Simulation summary

When ordered Sn0.4375Ge0.375Si0.1875 (P3m1, trigonal) is calculated with r²SCAN, the lattice parameter a is 4.243 Å and the cell length c is 28.14 Å.
We ran PET-MAD-S 1.6 (machine-learned potential) on RaSrCdSb2 (Cmc2_1, orthorhombic) and found that its frequency of the lowest Γ-point optical mode (negative values denote imaginary frequencies) is 38.10 cm-1.
When W_Mo (8-fold site) in a sheet of MoSTe (1 out of 12) is calculated with HISS, the theoretical widest gap in the density of states around EF is 1.805 eV and the theoretical occupied-unoccupied gap is 1.805 eV.
When neutral Pd_i in Pd6S (P-31c, trigonal) (periodic cell with 42 atoms) is calculated with r²SCAN+SOC, the D(E) averaged from about 0.4 eV below to about 0.4 eV above EF is 0.620 states/eV per atom.
We ran HISS on TiCr2Te2S4 (Cm, monoclinic) and found that its theoretical E_gap is 0.0 eV.
When neutral Sn_Si (site 11 of 12) in ordered Sn0.1875Ge0.0625Si0.75 (Cm, monoclinic) (periodic cell with 32 atoms) is calculated with r²SCAN, the average outward relaxation of the first-neighbor shell around the defect is 0.169 Å and the maximum host-atom displacement Δr_max is 0.193 Å.
We ran r²SCAN+SOC on Pt_Ag (next to 8 Ag and 4 Sn) in Ag7In2Ga2Sn (Cmmm, orthorhombic) (1 out of 14) and found that its D(E) averaged from about 0.4 eV below to about 0.4 eV above EF is 0.295 states/eV per atom.
When Nb6MoRu (I4/mmm, tetragonal) is calculated with HSE12s, the D(E) averaged from about 0.4 eV below to about 0.4 eV above EF is 0.593 states/eV per atom.